tetragonal AgAlSe₂ in P4̄m2, No. 115 by GGA-PBEsol -> shear modulus (Hill average) 17.83 GPa, Young's modulus (Hill average) 48.84 GPa, elastic constant C11 93.75 GPa, elastic constant C12 35.23 GPa, elastic constant C13 54.70 GPa, elastic constant C33 85.69 GPa
hexagonal Cu₃Sn in P6₃/mmc, No. 194, Ca at the Sn position (Ca_Sn), site fraction 1/6 by r2SCAN meta-GGA -> lattice constant a 5.622 Å, lattice constant c 4.226 Å, mean distance from the doped site to its 12 nearest neighbours 2.905 Å, change in volume per atom 3.003 %
hexagonal Ti₅Rh₃ in P6₃/mcm, No. 193 by MS-PBEl -> density of states within about 0.4 eV of the Fermi level 1.081 states/eV per atom
orthorhombic Ca₂SnO₄ in Pbam, No. 55, Au at the Sn position (Au_Sn), site fraction 1/4 by MS-B86bl -> net spin moment of the cell 1 μB, largest spin moment on one atom 0.321 μB
monoclinic ordered CdS₀.₇₅Te₀.₂₅ in Cm, No. 8 by PET-MAD-S 1.6 (machine-learned potential) (remark: without LO-TO splitting) -> highest zone-center phonon frequency 283 cm⁻¹
Sb5Se8 in F-43m, (001) surface, 17.5 Å film by TM (remark: doubtful: it includes the strain energy of another functional's geometry) -> surface energy 0.15 J/m²
tetragonal AuAg₈ in I4/mmm, No. 139, (1 1 0) surface, 12.2 Å thick film by PET-OMat-S (machine-learned potential) -> surface energy 0.81 J/m²
trigonal PdNiAuIn₂ in P3m1, No. 156, (112̄0) surface, 8.7 Å thick film by HISS (remark: doubtful: it includes the strain energy of another functional's geometry) -> surface energy 1.09 J/m²
orthorhombic MgHOF in Pnma, No. 62, N at the O position (N_O), site fraction 1/8 by DFT-LDA -> net spin moment of the cell 1 μB, largest spin moment on one atom 0.730 μB
rhombohedral IrNi₂AgO₆ in R3, No. 146 by GGA-PBEsol (remark: doubtful) -> formation energy -0.61 eV per atom
tetragonal Pt₂CuZn in I4/mmm, No. 139, (1 0 0) surface, 5.9 Å thick film by SOGGA -> work function 5.11 eV
triclinic Cs₂CdGeSO₃ in P1, No. 1 by GGA-PBEsol -> energy of mixing from Cs2CdGeO4 and Cs2CdGeS4 in the I-4 structure 7.691 meV/atom